Simulation summary

With rev-vdW-DF2, we obtain for IBrCl (P2_1/c, #14) an enthalpy of formation of -0.1 eV per atom.